Computed values

Within scalar-relativistic r2SCAN, an isolated pair of neutral Rb and Ru atoms (lowest electronic state found) is found to have an ε_HOMO(R = 1.3 Å) of -4.79 eV, an ε_HOMO(R = 1.4 Å) of -4.59 eV, an ε_HOMO(R = 1.5 Å) of -4.56 eV, an ε_HOMO(R = 1.6 Å) of -4.30 eV, an ε_HOMO(R = 1.8 Å) of -3.61 eV and an ε_HOMO(R = 2 Å) of -3.14 eV.

Within scalar-relativistic r2SCAN, the Kr–W pair (neutral atoms, isolated) (lowest electronic state found) is found to have an ε_HOMO(R = 0.35 Å) of -3.61 eV, an ε_HOMO(R = 0.4 Å) of -4.16 eV, an ε_HOMO(R = 0.45 Å) of -4.06 eV, an ε_HOMO(R = 0.5 Å) of -4.73 eV, an ε_HOMO(R = 0.6 Å) of -4.56 eV and an ε_HOMO(R = 0.7 Å) of -4.54 eV.

the Sr–Nb pair (neutral atoms, isolated) (lowest electronic state found) was studied in scalar-relativistic r2SCAN, where its ε_HOMO(R = 2.2 Å) equals -3.34 eV, its ε_HOMO(R = 2.4 Å) equals -3.32 eV and its ε_HOMO(R = 2.6 Å) equals -3.33 eV.

Within scalar-relativistic r2SCAN, the Pd–Pb pair (neutral atoms, isolated) (lowest electronic state found) is found to have an ε_HOMO(R = 1.5 Å) of -4.11 eV, an ε_HOMO(R = 1.6 Å) of -3.94 eV, an ε_HOMO(R = 1.8 Å) of -4.26 eV, an ε_HOMO(R = 2 Å) of -4.34 eV, an ε_HOMO(R = 2.2 Å) of -4.32 eV and an ε_HOMO(R = 2.4 Å) of -4.25 eV.

the Na–Hf pair (neutral atoms, isolated) (lowest electronic state found) was studied in scalar-relativistic r2SCAN, where its ε_HOMO(R = 2 Å) equals -2.75 eV, its ε_HOMO(R = 2.2 Å) equals -2.65 eV, its ε_HOMO(R = 2.4 Å) equals -2.55 eV, its ε_HOMO(R = 2.6 Å) equals -2.82 eV and its ε_HOMO(R = 2.8 Å) equals -2.93 eV.

Within scalar-relativistic r2SCAN, the Al–Cu pair (neutral atoms, isolated) (lowest electronic state found) is found to have an ε_HOMO(R = 0.5 Å) of -4.92 eV, an ε_HOMO(R = 0.6 Å) of -5.32 eV, an ε_HOMO(R = 0.7 Å) of -4.76 eV, an ε_HOMO(R = 0.8 Å) of -5.68 eV, an ε_HOMO(R = 0.9 Å) of -5.01 eV and an ε_HOMO(R = 1 Å) of -4.61 eV.

Within scalar-relativistic r2SCAN, the Ga–Mo pair (neutral atoms, isolated) (lowest electronic state found) is found to have an ε_HOMO(R = 0.7 Å) of -4.21 eV, an ε_HOMO(R = 0.8 Å) of -4.28 eV, an ε_HOMO(R = 0.9 Å) of -4.69 eV, an ε_HOMO(R = 1 Å) of -4.80 eV, an ε_HOMO(R = 1.1 Å) of -4.25 eV and an ε_HOMO(R = 1.2 Å) of -3.77 eV.

Within scalar-relativistic r2SCAN, the P–Nb pair (neutral atoms, isolated) (lowest electronic state found) is found to have an ε_HOMO(R = 0.5 Å) of -5.02 eV, an ε_HOMO(R = 0.6 Å) of -4.71 eV, an ε_HOMO(R = 0.7 Å) of -4.89 eV, an ε_HOMO(R = 0.8 Å) of -5.31 eV, an ε_HOMO(R = 0.9 Å) of -3.71 eV and an ε_HOMO(R = 1 Å) of -3.60 eV.